Crystal	Symmetry	Case	Method	Remark	Result
NiZrO3	R-3	+0.5% biaxial strain in the (10-10) plane	HSE06	-	net magnetic moment 0.4 μB per atom
orthorhombic Co2 Sn1 Zr2	Cmmm, #65	-	HSE06	doubtful: it relaxed to a cell whose proportions differ from the given one's by over 8%	lowest optical phonon at the zone centre (negative if imaginary) 87.95 cm⁻¹